formula; symmetry; functional; E_f [eV per atom]
TiCo6Ga; P4/mmm, tetragonal; r²SCAN; -0.10
CsB5O8; Pnma; r²SCAN; -2.59
MnCoAs6; C2/m, monoclinic; r²SCAN; -0.21
NaMoO(PO4); C2/c; r2SCAN+U; -2.37
Sr2Ca3Au4; P2_1/c, monoclinic; r²SCAN; -0.80
SrMoSbO6; P-31c, trigonal; r2SCAN+U; -2.23
Ba8RhAu2Ga; Cmmm, orthorhombic; r²SCAN; -0.40
Dy4Ni10Ga21; C2/m, monoclinic; r²SCAN; -0.54
Fr2YInI6; Fm-3m, cubic; r2SCAN+rVV10; -1.44
C3H8NNaO6S; P21/c; r2SCAN+rVV10; -0.93
Rb2Pb2Ge2O7; P-3m1, trigonal; r²SCAN; -1.76
NiPtRhO6; P-31c, trigonal; r2SCAN+U; -0.77